Simulation summary

α-cristobalite SiO2(101) with 4.9 single silanols per nm², band of the O-H stretch of weakly hydrogen-bonded OH bonded to Si (one mode per cell) at the reacting site after the step O-MoCl4* + H2S → O-MoCl3(SH)* + HCl (earlier: MoCl5 binds at O-H and loses Cl as HCl), 1.6 nm² cell by r2SCAN+rVV10 (remark: such values missed their lab check in r2SCAN+rVV10; the product may have lower forms; rough for a hydrogen-bonded group) => anharmonic frequency (Morse estimate) 3486 cm^-1
amorphous Si3N4 with 4.3 NH2 and 4.3 NH per nm², band of the antisymmetric N-H stretch of hydrogen-bonded NH2 bonded to Si (one mode per cell) at the reacting site before the step N-H* + Hf(NMe2)4 → N-Hf(NMe2)3* + HNMe2, 1.2 nm² cell by r2SCAN+rVV10 (remark: such values missed their lab check in r2SCAN+rVV10; one small patch, and a learned potential made the glass; rough for a hydrogen-bonded group) => anharmonic frequency (Morse estimate) 3483 cm^-1